First-principles data

K2OsO2Cl4 in I4/mmm, Br substituting for Cl, 1 in 16 by r2SCAN+D3(BJ) → substitution energy 0.35 eV
BaRu2AsP in I4mm, neutral native P interstitial, calculated in a cell of 25 atoms by DFT (PBEsol) → density of states within about 0.4 eV of the Fermi level 0.352 states/eV per atom
TaTiCo5Ru in Pmm2 by DFT (PBEsol) (remark: doubtful: the cell and its end members may not have kept one structure) → energy of mixing from TaTiCo6 and TaTiRu6 in the Pmm2 structure 12.43 meV/atom
SrAuAs in P-6m2, neutral As interstitial, 36-atom cell by SOGGA → density of states within about 0.4 eV of the Fermi level 0.174 states/eV per atom
hcp Ti, substitutional Au atom, 1 in every 36 substituted by DFT-LDA → density of states within about 0.4 eV of the Fermi level 1.378 states/eV per atom
CoNiGe(10-10) surface in P-62m, 17.1 Å thick film by r2SCAN+rVV10 → magnetic moment 0.43 μB per atom
ordered Hg0.5Zn0.5Te in Pmn21, substitutional Se on the Te site (next to 3 Hg and 1 Zn), 1 in every 16 substituted by HSE06 hybrid DFT (remark: doubtful: it includes the strain energy of another functional's geometry) → substitution energy -0.17 eV
Pb3SeTe2(100) surface in Pmmn, 8.9 Å thick film by HSE06 hybrid DFT → calculated band gap 1.40 eV
YAu6Al in C2/m by DFT (PBEsol) → density of states within about 0.4 eV of the Fermi level 0.312 states/eV per atom
W2Co(101) surface in I4/mcm, 3.7 Å thick film by r2SCAN meta-GGA → work function 4.61 eV
Y3CoAl3Sn2(10-10) surface in P-62m, 12.4 Å thick film by HSE06 hybrid DFT → density of states within about 0.2 eV of the Fermi level 0.416 states/eV per atom
BaPtSnGe2 in I4mm, neutral interstitial O, vs. pure elements, 25 atoms/cell by revTPSS (remark: doubtful: it includes the strain energy of another functional's geometry) → formation energy -2.20 eV
Sr8Pd5Au in I-4, neutral native Au interstitial, calculated in a cell of 28 atoms by r2SCAN meta-GGA (remark: doubtful: the cell, or its vacuum, may be too small for this result) → largest shift of a host atom 1.581 Å
MgCd5SeTe5 in Pm, neutral vacant Te site (site 1 of 5), calculated in a cell of 24 atoms by HSE06 hybrid DFT → calculated widest gap near the Fermi level 1.614 eV, calculated gap between filled and empty levels 1.614 eV
Sn4SbP2(10-11) surface in R-3m, 10.5 Å thick film by HSE06 hybrid DFT → density of states within about 0.2 eV of the Fermi level 0.301 states/eV per atom
Co2AgAl2 in R3m, neutral Co on the Ag site, calculated in a cell of 35 atoms by r2SCAN meta-GGA → mean outward shift of the defect site's first shell of neighbours -0.048 Å, largest shift of a host atom 0.076 Å
Zr4AuGe in P4/mcc, Al substituting for Ge, 1 in 4 by BEEF-vdW (remark: doubtful: it includes the strain energy of another functional's geometry) → substitution energy 0.98 eV
Cs2NbBr2I4 in I4/mmm, substitutional Bi on the Nb site, 1 in every 4 substituted by DFT (PBEsol) → density of states within about 0.4 eV of the Fermi level 0.595 states/eV per atom
Mg3Zn5CdSe9 in P31m by PET-MAD-S 1.6 (machine-learned potential) → shear modulus (Hill average) 23.13 GPa, Young's modulus (Hill average) 60.71 GPa, highest zone-centre vibration of the computed cell 314.1 cm⁻¹, energy of mixing from MgCd2Se3 and MgZn2Se3 in the P3m1 structure 1.701 meV/atom, Poisson's ratio (Hill average) 0.312, longitudinal speed of sound in a polycrystal 4.293 km/s
YScPt2 in P21/m, substitutional Co on the Pt site (10-fold site), 1 in every 16 substituted by r2SCAN+rVV10 → substitution energy 2.71 eV
RuGa2Al6 in P31m, neutral vacant Al site (13-fold site), vs. pure elements, 27 atoms/cell by vdW-DF-cx (remark: doubtful: it includes the strain energy of another functional's geometry) → formation energy 0.74 eV
ordered Ta0.25Nb0.75S2 in Immm by HISS (remark: doubtful: the cells may differ in a second way, such as a distortion that only some of them made, so their differences needn't come from the stated change) → density of states within about 0.4 eV of the Fermi level 0.293 states/eV per atom
Zr3Si2Ge in C2/c by DFT-LDA (remark: doubtful: it includes the strain energy of another functional's geometry) → formation energy -0.98 eV per atom
SrPt4Ga2Al in R-3m by r2SCAN meta-GGA → lattice constant a 4.285 Å, lattice constant c 27.48 Å